First-principles data

1. cubic antiperovskite trisodium oxybromide, bromine-site sulfur (S_Br), 1 in every 8 substituted: PBE energy of substitution 2.12 eV
2. monoclinic In3Al5P8 (No. 8), neutral antisite aluminum on the phosphorus sublattice (Al_P) (site 7 of 8), supercell size: 32 atoms: HSE06+D3(BJ) (remark: doubtful) computed largest Eg near the Fermi energy 0.400 eV, net spin magnetisation per cell 0.500 μB, maximum spin magnetic moment on a single atom 0.079 μB
3. trigonal MgCdTe2 (No. 156), (11-20)-oriented surface, film thickness 4.6 Å: PBEsol surface formation energy 0.27 J/m²
4. monoclinic TiPdSi2 (No. 11), (0 1 0)-oriented surface, film thickness 3.5 Å: r2SCAN mean NN distance 2.437 Å, slab thickness between the outermost nuclei 2.146 Å, minimum atomic pair distance r_min 2.308 Å